DFT results

[r2SCAN+U] CuNiO2 (space group Cmme): total magnetic moment per atom = 0.00 μB/atom
[HSE06 hybrid DFT] ordered Hg0.5Zn0.5Se (space group I-42d): calculated lowest direct bandgap = 0.96 eV, calculated band gap including spin-orbit coupling = 0.84 eV
[r2SCAN+rVV10] cobalt arsenide (space group I4/mmm): ΔH_f = -0.01 eV atom⁻¹ [measured: CoAs (Pnma): formation enthalpy = -56.9 kJ/mol, or -0.295 eV/atom]
[r2SCAN meta-GGA] ScGeBO5 (space group P21/c): ΔH_f = -2.67 eV atom⁻¹
[r2SCAN+U+rVV10] PbTiO2 (space group I-4m2): volume = 18.5 Å³/atom
[r2SCAN+rVV10] V3Te2Se (space group R-3m): D_calc = 6.37 g/cm3, ΔE vs. competing phases = 65 meV/atom, cohesive energy of the solid = 4.46 eV atom⁻¹
[r2SCAN meta-GGA] ScSbO4 (space group P2/c): D_calc = 5.48 g/cm3, ΔE vs. competing phases = -87 meV/atom, cohesive energy of the solid = 5.55 eV atom⁻¹
[r2SCAN+rVV10] BaMgS2 (space group Pnma): total magnetic moment per atom = 0.00 μB/atom
[r2SCAN meta-GGA] SrCoMoN3 (space group P21/m): total magnetic moment per atom = 0.00 μB/atom
[r2SCAN+U] NaCuMnGeO4 (space group P2/c): modulus of elasticity in shear = 54 GPa, Young's modulus = 143 GPa
[G0W0 with the Bethe-Salpeter equation (from r2SCAN)] SrMgSi2F12 (space group P-3): calculated optical gap E_opt from G_0W_0 plus the Bethe-Salpeter equation = 11.54 eV, lowest direct exciton energy (G0W0+BSE) = 11.58 eV, calculated exciton binding energy E_b accounted for in the optical band gap = 1.64 eV
[r2SCAN meta-GGA] ScTa3 (space group P4/mmm) (remark: the magnetic order is undecided): total magnetic moment per atom = 0.03 μB/atom